Simulation summary

Task: estimate the PET-OMat-S+D3(BJ) (machine-learned potential) result for rhombohedral Te2P2S (R-3m, #166).
Answer: enthalpy of formation 0.1 eV per atom

Task: estimate the PBEsol result for trigonal GaAl2PN2 (P3m1, #156).
Answer: enthalpy of formation -0.6 eV per atom

Q: What does HSE06 give for cubic HfNbCr4 (F-43m, #216)?
A: The enthalpy of formation is 0.7 eV per atom.

Task: estimate the r2SCAN result for AgIn3As2Te2 (P-4m2).
Answer: enthalpy of formation -0.4 eV per atom

Q: What does GAM give for ilmenite-type ZnTiO3 (R-3)?
A: The enthalpy of formation is -2.1 eV per atom.
In experiments on ZnTiO3 (R-3), the formation enthalpy is -309.1 kcal/mol (298 K).

Task: estimate the LDA result for Rh4NiRuAl6 (I4/mmm).
Answer: enthalpy of formation -1.0 eV per atom

Q: What does rVV10 give for monoclinic Zr3S2Se2Te2 (C2/m, #12)?
A: The enthalpy of formation is -1.3 eV per atom.

Q: What does RPA@r2SCAN give for Ba2CdH6 (Fm-3m)?
A: The enthalpy of formation is -0.3 eV per atom.

Q: What does rev-vdW-DF2 give for monoclinic K6Au2IBr3 (C2, #5) (remark: doubtful: it includes the strain energy of another functional's geometry)?
A: The enthalpy of formation is -1.4 eV per atom.

Task: estimate the SevenNet-l3i5 (machine-learned potential) result for orthorhombic Ca2ZrO4 (Pbam, #55).
Answer: enthalpy of formation -3.2 eV per atom

Task: estimate the optPBE-vdW result for Sn2Si3 (C2/m) (remark: doubtful: it includes the strain energy of another functional's geometry).
Answer: enthalpy of formation 0.1 eV per atom

Task: estimate the vdW-DF2 result for In3GaP4 (P-4m2).
Answer: enthalpy of formation -0.3 eV per atom